Relaxed structures from a DFT study of the aqueous cleavage of the Si-Si bond of SiHF2-SiH3 (a cluster model of silicon) by OH⁻ with N(CH3)4⁺; 3 further explicit waters, its parts already together

They can include metastable forms and fragments. Learned potentials proposed many of the starting structures.

The reactants' complex (4 C, 2 F, 23 H, 1 N, 4 O and 2 Si atoms, singlet), relaxed in B3LYP-D4 in a continuum of water:
36
pbc="F F F"
F 0.734 0.681 -2.53
Si 1.92 -0.426 -2.564
F 2.08 -0.843 -4.123
Si 1.531 -2.291 -1.203
O -0.621 -1.825 -3.203
C -0.593 0.997 3.003
N 0.389 1.294 1.91
C 1.405 0.195 1.839
C -0.334 1.389 0.599
C 1.077 2.595 2.195
O -2.543 -1.243 -1.544
O -2.275 -1.889 0.975
O -2.223 1.271 -2.238
H 3.142 0.353 -2.259
H 0.297 -2.134 -0.405
H 1.498 -3.522 -2.026
H 2.682 -2.394 -0.262
H -0.684 -2.766 -3.419
H -1.092 0.049 2.772
H -0.046 0.922 3.951
H -1.323 1.813 3.046
H 1.941 0.153 2.795
H 2.1 0.414 1.02
H 0.88 -0.749 1.655
H -1.088 2.18 0.674
H 0.395 1.629 -0.182
H -0.81 0.425 0.393
H 1.794 2.793 1.389
H 1.596 2.511 3.157
H 0.32 3.387 2.236
H -3.387 -1.579 -1.879
H -1.392 -1.646 -2.559
H -1.345 -1.715 1.179
H -2.375 -1.641 -0.007
H -2.378 0.307 -1.965
H -1.272 1.308 -2.419

The products' complex (4 C, 2 F, 23 H, 1 N, 4 O and 2 Si atoms, singlet), relaxed in B3LYP-D4 in a continuum of water:
36
pbc="F F F"
F 0.367 1.035 -3.568
Si -0.061 1.951 -2.172
F -0.492 2.894 -0.744
Si 0.943 -2.181 -3.173
O 0.101 3.521 1.822
C -1.704 -1.648 0.484
N -0.63 -1.209 1.432
C 0.703 -1.304 0.754
C -0.878 0.211 1.845
C -0.64 -2.092 2.643
O 2.416 2.019 1.13
O -1.432 1.004 -1.981
O 1.371 1.519 -1.394
H -0.114 3.194 -2.974
H 1.28 -3.616 -2.98
H 1.977 -1.356 -2.503
H 0.922 -1.888 -4.627
H -0.166 3.345 0.893
H -1.677 -0.995 -0.395
H -2.672 -1.568 0.994
H -1.509 -2.687 0.194
H 0.858 -2.343 0.437
H 1.479 -1.001 1.466
H 0.702 -0.633 -0.111
H -1.854 0.262 2.343
H -0.082 0.519 2.532
H -0.871 0.842 0.95
H -0.453 -3.123 2.322
H 0.148 -1.755 3.326
H -1.622 -2.013 3.124
H -1.95 1.236 -1.197
H 2.068 1.819 0.232
H -0.386 -1.918 -2.579
H 1.918 0.91 -1.912
H 1.707 2.569 1.522
H 0.235 4.48 1.866

An intermediate (4 C, 2 F, 23 H, 1 N, 4 O and 2 Si atoms, singlet), relaxed in B3LYP-D4 in a continuum of water:
36
pbc="F F F"
F 3.084 1.014 2.128
Si 2.881 -0.369 1.053
F 2.667 -1.766 -0.004
Si 3.171 1.089 -0.779
O 1.333 -0.663 1.683
C -2.268 0.349 0.792
N -1.584 1.318 -0.126
C -0.766 2.28 0.682
C -0.691 0.564 -1.065
C -2.612 2.075 -0.911
O -0.387 -2.743 1.592
O 1.071 -2.3 -2.191
O -1.362 -2.964 -0.952
H 4.029 -1.054 1.705
H 2.81 0.521 -2.109
H 4.603 1.507 -0.874
H 2.386 2.346 -0.618
H 1.066 -0.022 2.358
H -2.854 -0.35 0.184
H -2.923 0.913 1.467
H -1.503 -0.191 1.36
H -0.013 1.713 1.24
H -1.434 2.813 1.369
H -0.279 2.984 -0.004
H -1.308 -0.122 -1.656
H -0.185 1.285 -1.718
H 0.036 0.002 -0.471
H -3.253 2.623 -0.209
H -2.093 2.773 -1.58
H -3.204 1.358 -1.491
H -1.038 -2.917 -0.016
H 0.105 -3.536 1.854
H 0.279 -2.008 1.613
H 1.631 -2.08 -1.419
H 0.205 -2.549 -1.799
H -1.599 -3.893 -1.087

An intermediate (4 C, 2 F, 23 H, 1 N, 4 O and 2 Si atoms, singlet), relaxed in B3LYP-D4 in a continuum of water:
36
pbc="F F F"
F -0.625 1.49 3.178
Si 0.72 0.608 3.163
F 0.214 -0.913 3.023
Si 1.573 -3.285 -0.18
O 1.596 1.046 1.906
C -1.911 -1.298 0.185
N -1.856 -0.09 -0.701
C -2.675 -0.337 -1.931
C -2.401 1.097 0.034
C -0.433 0.178 -1.091
O 3.003 -0.321 0.352
O 2.628 1.403 -1.784
O 1.238 3.029 -0.025
H 1.356 0.75 4.472
H 0.596 -3.771 0.891
H 0.611 -3.423 -1.361
H 2.288 -4.624 -0.382
H 2.181 0.424 1.289
H -1.516 -2.155 -0.371
H -2.955 -1.472 0.47
H -1.298 -1.108 1.072
H -2.257 -1.203 -2.458
H -2.627 0.556 -2.566
H -3.709 -0.536 -1.627
H -2.343 1.971 -0.626
H -3.443 0.89 0.306
H -1.796 1.258 0.933
H -0.411 1.056 -1.746
H 0.145 0.367 -0.182
H -0.041 -0.703 -1.611
H 2.593 -1.227 0.162
H 2.924 0.197 -0.487
H 2.162 2.074 -1.229
H 3.447 1.834 -2.071
H 1.713 3.827 0.255
H 1.309 2.412 0.737
